First-principles data

molybdenum (space group Im-3m, No. 229), isolated 1.18 nm thick (111) slab, 13-atomic-layer slab, ordered H adsorption on the top side at a coverage of 5.8 × 10¹⁴ atoms/cm²; r2SCAN meta-GGA; DOS at E_F per conductor atom: 0.673 states/(eV atom)